Calculated properties

compound & space group & system & functional & remark & result \\
\hline
a regular Si-O bond near the interface of amorphous HfO2 on amorphous SiO2 & - & 1.3 Å into the amorphous SiO2 from interface 1, total charge 0, reaction: Si-O + HF → Si-F + H-O & DFT-r2SCAN & one path at one site in one model; an end point may not be fully relaxed; more than one step, with one saddle converged; not checked against measurements & relative energy of the transition state (zero: separated neutral site and HF gas molecule) 1.21 eV \\
N in an interstitial site at the commensurate Al3Sc(111)/low-quartz SiO2(0001) interface with O termination on the SiO2 side & - & area per solute 0.87 nm², supercell with 3:4 surface cells, rotation angle 30°, in-plane strains in SiO2 of 1.7% and 1.7% & DFT-PBEsol & the same calculation in r2SCAN missed its lab check; an idealized interface, with no sites tried inside the SiO2; the partner has distorted; a lower structure may exist; the conductor would break within itself first; the fracture surfaces are metastable; the bare oxygen-rich face may have a lower form & Rice-Wang change in work of separation per solute atom, solute on the Al3Sc fracture surface (negative if embrittling) 0.52 eV \\
InGaZnO4 (IGZO) & P2/m & Mg-for-Zn substitution, ordered cation arrangement, most stable geometry at each charge q & DFT-HSE06 & not checked against measurements & relaxation volume ΔV_rel of the 0 charge state -0.8 Å³; dE_f/dε for biaxial strain in the (001) plane, tension positive, q = 0 -11 meV/%; strain coefficient of the formation energy for uniaxial stress along [100], tension positive, charge state q = 0 -6 meV/% \\
monoclinic (P21/c) ZrO2 with uncompensated vacancies on 3.12% of the O sites & - & stress-free, Zr32O62 cell & DFT-r2SCAN & not checked against measurements & total energy relative to the ferroelectric orthorhombic phase (Pca21) -42.7 meV per formula unit \\
4H-silicon carbide & - & O at an interstitial site paired with an As-for-Si substitution, 4H polytype, charge 0, spin 1/2, on the quasi-cubic site of Si, about C1 symmetry, nucleus: As with 4 C at 1.89 to 1.92 Å, part of the defect, 3.66 Å from the atom with the most spin & PBEsol on HSE06 geometries & this charge is never the stable one; probably depends on the cell's size & CQ(⁷⁵As) -25.7 MHz; atomic spin population (Voronoi partitioning) 0.012 electrons \\
hydroxylated monoclinic HfO2(-111), with 2.3 terminal OH and 2.3 bridging OH per nm² & - & band of the torsion of CH3 bonded to N (mixed with the torsion of CH3 bonded to Si; the lower in wavenumber of 2 such; one mode per cell) at the reacting site after the step O-H* + SiMe2(NMe2)2 → O-SiMe2(NMe2)* + HNMe2, 1.3 nm² cell & r2SCAN+rVV10 & not checked against measurements; the product may have lower forms & infrared band strength per cell for out-of-plane polarisation 0.2 km/mol \\
clean Si(001)-(2×1) under +1.5% biaxial strain & - & reaction Sn (adatom) + Si (top layer) → Sn (top layer) + Si (adatom) (incorporation of an adatom), 2.44 nm² surface cell & HSE06-D3(BJ)//r2SCAN+rVV10 & not checked against measurements & incorporation energy E_inc, negative for favourable incorporation 0.20 eV \\
hydroxylated α-cristobalite SiO2(101) (4.9 single silanols/nm²) & - & inhibitor layer of (dimethylamino)trimethylsilane (bound by SiMe3(NMe2) + H* → SiC3H9* + C2H7N), 1.63 nm² supercell & optB88-vdW//r2SCAN+rVV10 & r2SCAN+rVV10 missed its lab check on layers' densities and losses & saturation coverage, until sites run out or further molecules gain over 0.5 eV less than the first 2.5 molecules per nm² \\
individual Nb adatom on top of the second pseudomorphic Nb layer on Mo(110) & - & - & r2SCAN+rVV10 & this method missed its lab check on metal adatoms; functionals disagree on its spin; the added element's arrangement is assumed & atomic adsorption energy with respect to the isolated atom (negative means binding) -4.930 eV \\
a-In–Ga–Zn–O with cation ratio In:Ga:Zn = 5:1:6 & - & O atom (bonded to 4 In at 2.13 to 2.56 Å), pristine, quenched model 1 & HSE06 on r2SCAN geometries & such values missed their lab check; a learned potential made the glass & ¹⁷O quadrupole coupling constant (C_Q) 4.47 MHz \\
the second transition state in the aqueous oxidation of the Si-Si bond of SiH(OH)-Si on an edge of a ten-atom cage cut from silicon and capped with H, as on a (100) face (a cluster model of silicon) by H2O2 & - & 3 further explicit waters, etchant at 1 mol/L, multistep oxidation; at this point: H transfer & ωB97M-V/SMD//B3LYP-D4 & - & Wiberg bond index of the Si–Si bond to the leaving group 0.91; intrinsic atomic orbital (IAO) charge on the Si center 0.81 e; intrinsic atomic orbital (IAO) charge of the departing silicon -0.01 e \\
the gas-phase reaction InCl3(py) → InCl3 + pyridine & - & py: pyridine & a collision-limit estimate on PBE0-D3(BJ) & not checked against measurements & upper-bound log10 k(p→∞) at 200 °C, with k in s⁻¹ 3.2; upper-bound log10 k(p→∞) at 300 °C, with k in s⁻¹ 5.8; upper-bound log10 k(p→∞) at 400 °C, with k in s⁻¹ 7.6 \\
ordered Sc0.125Al0.875N & Cm & Si at an interstitial site, alloy with ordered site occupancies & DFT-r2SCAN & the spin is unsure; a lower state may be missing; this charge state isn't settled & μ_Si in the PAW sphere at defect charge state q = -1 0.17 μ_B \\
gaseous MoCl(OMe)⁻ & - & sextet, anion of: chloro(methoxo)molybdenum & PBE0-D3(BJ)//ωB97X-D3(BJ) & - & ΔEel(sextet → quartet) 0.63 eV \\
vapor-phase elimination of atomic F from ReO2F3 to give ReO2F2 & - & - & PBE0-D3(BJ)//ωB97X-D3(BJ) & not checked against measurements & bond dissociation energy at 0 K 4.05 eV \\
amorphous ternary oxide containing indium and gallium in a mole ratio of 1 to 2 & - & In atom (neighbours O at 2.07, 2.11, 2.12 and 2.35 Å; nearest metal Ga at 3.20 Å; 2.1 Å from the defect) at an O vacancy (charge +1; the missing O was bonded to 2 In and 1 Ga; nearest metals Ga at 1.9 Å, In at 2.1 Å, In at 2.7 Å, Ga at 3.5 Å and Ga at 3.5 Å) & DFT-r2SCAN & a learned potential made the glass; this form is never the stable one in HSE06 & atomic s spin population ρs in the PAW sphere 0.049 electrons; spin-up minus spin-down p occupancy of the atom's PAW sphere 0.055 electrons; net spin of d character in the atom's projector augmented-wave sphere 0.007 electrons \\